DFT results

magnesium antimonide [Fdd2, no. 43] | r²SCAN | mass density 3.66 g/cm^3 | decomposition energy ΔEd (compound minus competing phases) 45 meV per atom | cohesive energy per atom 2.52 eV atom⁻¹ [experiment: Mg3Sb2 (α, P-3m1): density = 4.01 g/cm³ (calculated from X-ray cell)]
Ru₂TcRe₃B₉ [P3m1, no. 156] | r²SCAN | mass density 11.12 g/cm^3 | decomposition energy ΔEd (compound minus competing phases) 21 meV per atom | cohesive energy per atom 6.88 eV atom⁻¹ | density of states at the Fermi energy 0.29 per eV per atom
AlRu₂Ge [Fm3̄m, no. 225] | r²SCAN | mass density 9.44 g/cm^3 | decomposition energy ΔEd (compound minus competing phases) 9 meV per atom | cohesive energy per atom 5.52 eV atom⁻¹ | density of states at the Fermi energy 0.46 per eV per atom
strontium metaborate [C2, no. 5] | r²SCAN | mass density 3.35 g/cm^3 | decomposition energy ΔEd (compound minus competing phases) 14 meV per atom | cohesive energy per atom 6.56 eV atom⁻¹